We ran LAK on r2SCAN geometries on an In atom (bonded to 5 O; 2.73 Å from the defect) at interstitial H (charge -1; as a hydroxyl; nearest metals Zn at 2.7 Å, In at 2.7 Å, In at 3.1 Å, Zn at 3.2 Å and Ga at 3.3 Å) in amorphous In-Ga-Zn oxide (In:Ga:Zn = 1:4:1) (remark: such values missed their lab check, which had only other elements; a learned potential made the glass; metals trap two of the electrons, and in HSE06 such forms are almost never as stable as charge +1) and found that its quadrupole coupling C_Q of ¹¹⁵In is -121 MHz.